In2IBr (space group Amm2), 1 + 1 superlattice / GGA-PBEsol / mean Br–neighbor distance (5 nearest neighbors): 3.266 angstrom